{"formula": "Rb4CaBr6", "sg": "R-3c", "xc": "r²SCAN+rVV10 and r²SCAN", "electron Fröhlich parameter αe": 3.36, "e⁻ polaron binding energy [meV]": 61, "electron polaron effective mass [m_e]": 0.77, "average LO phonon energy [meV]": 17}